{"compound": "RuPd", "space_group": "P4/mmm, #123", "method": "GGA-PBE", "remark": "without LO-TO splitting", "highest optical phonon frequency at Γ [1/cm]": 204}
{"compound": "cinnabar-type HgTe", "method": "GW (G0W0@PBE)", "computed VBM–CBM gap [eV]": 0.71, "lab value": "HgTe (phase not stated): band gap 0.0 eV (zero-gap material)"}
{"compound": "WMoAsP", "space_group": "Pmm2", "system": "+4.5% uniaxial strain along [010]", "method": "optB88-vdW", "density of states N(E) averaged over approximately E_F ± 0.4 eV [states/eV per atom]": 0.530}
{"compound": "Na3AuCl4", "space_group": "I4/mmm", "method": "PET-OMat-S (machine-learned potential)", "remark": "without LO-TO splitting", "highest optical phonon frequency at Γ [1/cm]": 194}
{"compound": "Co5Cu3", "space_group": "Fmm2", "system": "-1% biaxial strain in the (010) plane", "method": "DFT-LDA", "density of states N(E) averaged over approximately E_F ± 0.2 eV [states/eV per atom]": 1.028, "spin polarisation near the Fermi level [%]": -64.72, "maximum local spin moment [μ_B]": 1.466}
{"compound": "BaMn2Bi2", "space_group": "I4/mmm, #139", "method": "GGA-PBE", "remark": "not the ground state", "magnetic moment per atom [Bohr magnetons per atom]": 1.56}
{"compound": "Ta5CrN6", "space_group": "P-31m, #162", "method": "DFT-LDA", "density of states N(E) averaged over approximately E_F ± 0.4 eV [states/eV per atom]": 0.354}
{"compound": "Cd2PI", "system": "2D sheet", "method": "HSE", "computed direct band gap [eV]": 1.344}
{"compound": "AgAl", "space_group": "R-3m, #166", "method": "r²SCAN", "c13 [GPa]": 63.58, "c33 [GPa]": 202.0, "c44 [GPa]": 31.33, "polycrystalline Poisson's ratio ν (Hill average)": 0.373, "v_L (polycrystal) [km s⁻¹]": 4.527, "transverse sound velocity v_t of the polycrystalline aggregate [km s⁻¹]": 2.035}
{"compound": "ordered Cs0.5Na0.5H", "space_group": "R-3m, #166", "method": "PBE+SOC", "remark": "doubtful", "hole effective mass m_h* harmonically averaged over directions [m_0]": 0.756}
{"compound": "CuZnO2", "space_group": "P-4m2, #115", "method": "DFT-LDA", "magnetic moment per atom [Bohr magnetons per atom]": 0.18}
{"compound": "TiMo4Cr3N8", "space_group": "P3m1", "system": "-3% biaxial strain in the (0001) plane", "method": "MACE-MPA-0 (machine-learned potential)", "atomic volume [Å^3/atom]": 9.1}
{"compound": "Sn2Ge3SiN8", "space_group": "Pm, #6", "system": "(001) biaxial strain, ε = -1%", "method": "GGA-PBE", "lattice parameter a [Å]": 8.132, "b-axis lattice constant [Å]": 3.158, "unit cell dimension c [Å]": 8.284, "D_calc [g/cm^3]": 5.260, "mean nearest-neighbour distance [Å]": 1.848, "smallest first-neighbour distance of tin [Å]": 1.986}
{"compound": "In3B5N8", "space_group": "Pmm2", "method": "DFT-LDA", "remark": "doubtful", "hole effective mass m_h* harmonically averaged over directions [m_0]": 0.350}
{"compound": "CuSbS2", "space_group": "R3m, #160", "system": "at a pressure of 8 GPa", "method": "vdW-DF2", "remark": "doubtful: it relaxed to a cell whose proportions differ from the given one's by over 8%", "density of states N(E) averaged over approximately E_F ± 0.2 eV [states/eV per atom]": 0.537, "Fermi-surface average of v_F [10⁵ m/s]": 4.219}
{"compound": "matlockite-type CaFI", "space_group": "P4/nmm, #129", "method": "GGA-PBEsol", "computed VBM–CBM gap [eV]": 4.05}